Computed values

At the PBEsol+DMFT level, manganese aluminum (Cmcm) shows a calculated band gap Eg of 0.00 eV.
According to SOGGA, RuTiV2 (Immm) has a calculated band gap Eg of 0.00 eV.
At the PBEsol0+SOC level, Be2PSb3Si2 (C2) shows a calculated band gap Eg of 1.51 eV.
At the DFT (r2SCAN) level, NbSi (Cmcm) shows a calculated band gap Eg of 0.00 eV.